Calculated properties

| Formula | Space group | Theory | Clamped-ion dielectric permittivity ε(∞) | min ω_opt(Γ) [cm-1] | Highest zone-centre vibrational frequency including the LO shift [cm-1] | Static birefringence Δn(0) | Wavenumber of the lowest infrared-active vibration [cm-1] | lab value |
|---|---|---|---|---|---|---|---|---|
| monoclinic WO₃ | P2₁/c | r²SCAN | 5.32 | 36 | 1075 | 11.74 | 66 | electronic permittivity 5 (300 K) |